(10-10)-oriented wurtzite aluminum nitride surface, 8.1 Å film by DFT (PBE) -> ⟨dNN⟩ 1.836 Å, extent of the slab's atomic coordinates along the surface normal 6.254 Å, shortest interatomic distance 1.780 Å
zirconium nitride iodide (space group R-3m), neutral missing N atom, 24-atom cell, from the pure elements by r2SCAN meta-GGA (remark: doubtful: it includes the strain energy of another functional's geometry) -> formation enthalpy 3.41 eV
Ta3Pb (space group Pm-3n), Hf-on-Ta substitution, 1 in 24 by DFT-LDA (remark: doubtful: it includes the strain energy of another functional's geometry) -> substitution energy -0.19 eV
(100)-oriented anatase titanium dioxide surface, 3.8 Å film by optB88-vdW -> electron affinity (EA) 5.14 eV; vs observed: TiO2 (anatase, I41/amd): electron affinity 4.1 eV (conduction band minimum relative to vacuum)
(11-20)-oriented GaAlNAs surface (space group R3m), 7.2 Å film by DFT (PBE) -> electron affinity (EA) 4.59 eV
L10 NiCu by PET-OMat-S (machine-learned potential) -> formation energy per atom 0.04 eV per atom
3R-gallium selenide, 2D sheet, 3 layers by r2SCAN+D3(BJ) -> ionization potential (IP) 5.53 eV; vs observed: GaSe (phase not stated): ionisation energy 5.4 eV
bismuth telluride, 2D sheet by HSE06@PBE -> electron affinity (EA) 4.13 eV
Ni2TlS2 (space group I4/mmm), neutral missing Tl atom, 25-atom cell by DFT-LDA -> density of states within about 0.4 eV of the Fermi energy 0.984 states/eV per atom
Ta2VC3 (space group P-3m1), neutral H interstitial, 24-atom cell by DFT (PBE) -> density of states within about 0.4 eV of the Fermi energy 0.351 states/eV per atom
TiMoTe4 (space group C2/m), 2D sheet, 1 layer by r2SCAN meta-GGA -> vacuum work function 5.18 eV
SnGe2Se3 (space group P3m1) by SevenNet-l3i5 (machine-learned potential) -> formation energy per atom -0.29 eV per atom